DFT results

formula	system	method	remark	isotropic part of the ¹¹⁵In hyperfine interaction [MHz]	b(¹¹⁵In) (A∥ = a + 2b) [MHz]
bixbyite In2O3	complex formed by an aluminum-on-indium substitution and a nitrogen-on-oxygen substitution, charge +2, spin 1/2, on the In site with 6 O at a mean 2.19 Å, about C1 symmetry, nucleus: In with 5 O at 2.10 to 2.17 Å, 3.04 Å from the atom with the most spin	DD-PBE0 on HSE06 geometries	the isotropic part lacks core polarization	-20.4	4.16